DFT results

At the TASK level, Zn on Al's site near the interface of amorphous Al2O3 on amorphous InGaZn4O7 (0.9 Å into the amorphous Al2O3 from interface 2, at a site bonded to 5 O) (remark: one site in one model; shallow levels aren't counted) shows an equilibrium trap charge state with EF at Ev of a-InGaZn4O7 of 0.00 e and a defect charge state with the Fermi level at the conduction band edge of amorphous InGaZn4O7 of -1 e.